Computed values

Formula & System & Functional & Remark & Conduction band minimum below the vacuum level [eV] \\
\hline
SnSe & nanosheet, both in-plane lattice constants changed by +2% & HSE06@PBE & - & 3.33 \\
ScBiSe2Te & sheet & DFT (PBE) & doubtful & 4.77 \\
PtSnTe$_{4}$ & nanosheet, both in-plane lattice constants changed by +3.6% & DFT (PBEsol) & - & 4.91 \\
TiPbCl$_{3}$I$_{3}$ & nanosheet, both in-plane lattice constants changed by -0.8% & PW91 & doubtful & 4.79 \\
Pb5SnO6 & sheet & DFT (PBE) & doubtful & 1.93 \\
LaTe$_{2}$I$_{2}$ & nanosheet & DFT-LDA & - & 4.77 \\
CdBi2S4 & sheet & r2SCAN meta-GGA & - & 4.93 \\
CdI2 & sheet & DFT-LDA & - & 4.01 \\
PtSnZr$_{2}$Se$_{8}$ & nanosheet & rSCAN & - & 5.35 \\
GeS & sheet & DFT (PBE) & - & 3.34 \\
NiBr$_{2}$ & nanosheet & rSCAN & - & 4.76 \\
InTe & nanosheet & PBE+D4 & - & 3.83 \\